| formula | space group | functional | reflectance (450 nm) [%] | reflectance (550 nm) [%] | reflectance (633 nm) [%] | reflectance (650 nm) [%] |
|---|---|---|---|---|---|---|
| ScRhSi3 | No. 65 | r²SCAN | 46 | 46 | 45 | 45 |
| Ba2Au3Al5 | No. 72 | r²SCAN | 48 | 57 | 61 | 63 |
| Y3Mg3Au2Zn | No. 189 | r²SCAN | 58 | 63 | 67 | 66 |
| Mo3S3Br | No. 148 | r²SCAN | 41 | 39 | 42 | 42 |
| PtInGa2 | Cmcm | r²SCAN | 64 | 68 | 65 | 65 |
| BaTaO3 | No. 221 | r²SCAN | 1 | 21 | 58 | 75 |
| La2C | No. 166 | r2SCAN+rVV10 | 42 | 51 | 48 | 46 |
| PrPd2Si | No. 62 | r²SCAN | 44 | 54 | 55 | 55 |
| Ba2AgS2I2 | I4/mmm | r2SCAN+rVV10 | 10 | 11 | 21 | 23 |
| Hf2As | No. 62 | r²SCAN | 45 | 49 | 52 | 52 |
| BaAuGe2 | No. 63 | r²SCAN | 35 | 44 | 42 | 43 |
| Hf4Mn3Ru | P4/mmm | r²SCAN | 51 | 48 | 49 | 50 |